{"compound": "BaNiGa2", "space_group": "Cmcm", "method": "r2SCAN meta-GGA", "energy of formation [eV/atom]": -0.47}
{"compound": "Sc3MgPd4", "space_group": "I4/mmm", "method": "r2SCAN meta-GGA", "mean Bader charge (Sc) [e]": 1.61, "mean Bader charge (Mg) [e]": 1.56, "mean Bader charge (Pd) [e]": -1.59}
{"compound": "Y2Zn15Ga2", "space_group": "R-3m", "method": "r2SCAN meta-GGA", "unscreened plasma energy of free electrons [eV]": 4.54, "least unscreened plasma energy over polarisations [eV]": 4.30, "lowest plasmon [eV]": 12.96, "sunlight absorbed by an opaque piece [%]": 34, "daylight through a 10 nm film [%]": 11, "width of hyperbolic range [eV]": 0.00}
{"compound": "TiVGeC", "space_group": "P-6m2", "method": "r2SCAN meta-GGA", "states at the Fermi level per eV per atom of its element (Ti 3d)": 0.69, "states at the Fermi level per eV per atom of its element (V 3d)": 0.91, "states at the Fermi level per eV per atom of its element (Ge 4s)": 0.020, "states at the Fermi level per eV per atom of its element (Ge 4p)": 0.22, "states at the Fermi level per eV per atom of its element (C 2p)": 0.065}
{"compound": "BaCoAs2", "space_group": "Fmm2", "method": "r2SCAN meta-GGA", "density [g/cm³]": 6.16}
{"compound": "Rb3YBi2S6", "space_group": "C2/m", "method": "r2SCAN+rVV10", "volume [Å³/atom]": 27.9}
{"compound": "ordered Ba0.5Sr0.5F2", "space_group": "I41/amd", "method": "r2SCAN meta-GGA", "quadrupole coupling size (Sr) [MHz]": 6.57, "highest NQR line (Sr) [MHz]": 1.09, "field gradient Vzz (F) [×10²¹ V/m²]": 0.69, "field gradient's asymmetry (F)": 0.48}
{"compound": "yttrium manganite (YMnO3)", "space_group": "P21/m", "method": "r2SCAN+U", "electron mass (along b) [m_e]": 0.39, "electron mass (at 3° from c) [m_e]": 15}